Computed values

1. the reaction Ru(Me-amd)2(CO)2* + O* → Ru(Me-amd)2(CO)* + CO2* on Ru(10-15) precovered with 5.9 O per nm², 1.69 nm² cell, Me-amd: N,N'-dimethylacetamidinate: rev-vdW-DF2 (remark: this method missed its lab check on clean surfaces' barriers; the layer rearranges into a higher form than its reference, and a lower one may exist; the search may have missed a lower arrangement of the layer; the barrier may be too low, as DFT didn't follow the whole path; DFT didn't follow the whole path) energy barrier measured from the isolated adsorbed reactants 1.63 eV
2. the reaction Rh(acac)(cod)* + O* → Rh(cod)* + CH3C(O)2CHC(CH3)O* on Rh(111) precovered with 5.1 O per nm², 1.57 nm² cell, acac: acetylacetonate, cod: 1,5-cyclooctadiene: RPBE//rev-vdW-DF2 (remark: the barrier may be far too high, as the path may not begin at the reactant's lowest pose; the barrier may be too low, as DFT didn't follow the whole path; DFT didn't follow the whole path) energy barrier measured from the isolated adsorbed reactants 1.44 eV
3. ligand-elimination step IrF* + H* → Ir* + HF* on Ir(100): RPBE//rev-vdW-DF2 (remark: the saddle is only one stage's, and another may be higher; DFT didn't follow the whole path) energy barrier measured from the isolated adsorbed reactants 1.50 eV
4. the reaction Al(CH3)2* + ZrI4* → Al(CH3)2I* + ZrI3* on Al-terminated D023-ZrAl3(110): rev-vdW-DF2 (remark: this method missed its lab check; close to its periodic image, so may depend on the cell's size; only an estimate, as no saddle converged) energy barrier measured from the isolated adsorbed reactants 0.56 eV
5. reaction MoCl5* + SiI3* → MoCl4* + SiClI3* on Mo/Si-terminated tetragonal MoSi2(110): r²SCAN+rVV10//rev-vdW-DF2 (remark: the same calculation in rev-vdW-DF2 missed its lab check) energy barrier measured from the isolated adsorbed reactants 1.10 eV
6. the reaction HfCp2(NH)Cl* + H* → HfCp2(NH)* + HCl* on Hf/N-terminated HfN(100): optB88-vdW//rev-vdW-DF2 (remark: the same calculation in rev-vdW-DF2 missed its lab check; the barrier may be far too high, as the path may not begin at the reactant's lowest pose; the path's real top is probably higher; probably too high; only an estimate, as no saddle converged; a reactant or product has no intact minimum) energy barrier measured from the isolated adsorbed reactants 3.70 eV